Computed values

Formula	Space group	Method	Result
IrGe2	Cmce	r²SCAN	mean imaginary part of the interband dielectric function from 800 to 2500 nm 23
AmTaO2N	Ama2	r²SCAN	electric field gradient (EFG) Vzz at tantalum nuclei 12.5 ×10²¹ V/m²; ηQ(Ta) 0.29; magnitude of CQ(Ta) 955 MHz; highest Ta NQR frequency 203 MHz
LaPt5Si2	Immm	r²SCAN	La 5d orbital occupancy per atom 2.1; band center ε_5d − EF of occupied La states -3.31 eV; La 4f orbital occupancy per atom 0.2; band center ε_4f − EF of occupied La states -2.60 eV; Pt 5d orbital occupancy per atom 9.0; band center ε_5d − EF of occupied Pt states -4.08 eV
RbThSe2F	P21/m	r2SCAN+rVV10	hole effective mass along the b axis 2.8 mₑ; hole effective mass at 14° from the c axis 5.7 mₑ; hole effective mass at 14° from the a* axis 8.4 mₑ
TiV2	P63/mmc	r²SCAN	magnetic moment at the Ti site 0.39 μ_B
RhPdCuGa	F-43m	r²SCAN	dNN(Pd–Cu) 2.59 Å; dNN(Rh–Cu) 2.59 Å; dNN(Rh–Ga) 2.59 Å
Nb4NiBi2	I4/mcm	r²SCAN	lightness in the CIE L*a*b* color space 78; CIE 1976 a* coordinate 2; b* (CIELAB color) 2; C* value in CIELAB color space 3
Ca2Yb(BO3)2	C2/m	HSE	calculated bandgap 1.23 eV
Y3CoSi3	C2/m	r²SCAN	average QTAIM charge of Y 1.55 e; average QTAIM charge of Co -0.65 e; average QTAIM charge of Si -1.33 e
PdCuZn	P21/m	r²SCAN	average QTAIM charge of Pd -0.47 e; average QTAIM charge of Cu 0.08 e; average QTAIM charge of Zn 0.38 e
CaTiAs	P4/nmm	r²SCAN	average QTAIM charge of Ca 1.32 e; average QTAIM charge of Ti 0.71 e; average QTAIM charge of As -2.03 e
BaSrGa2Al2	P4mm	r²SCAN	unscreened Drude plasma energy 2.60 eV; smallest principal value of unscreened ħω_p 0.93 eV; lowest plasmon excitation energy 11.33 eV; solar absorptivity of the opaque material 46 %; luminous transmittance T_lum for a 10 nm thin film 16 %; bandwidth of hyperbolic dispersion 0.24 eV